First-principles data

CdHgSTe (P3m1, #156) (+1% uniaxial strain along [0001], other dimensions held) was studied in Stillinger-Weber (force field), where its E_strain equals 0.763 meV atom⁻¹ and its σ (uniaxial, tension positive) equals 0.839 GPa.
zinc-blende cadmium(II) telluride (-3% uniaxial strain along [111]) was studied in PET-MAD-S 1.6 (machine-learned potential), where its E_strain equals 4.336 meV atom⁻¹ and its σ (uniaxial, tension positive) equals -1.350 GPa.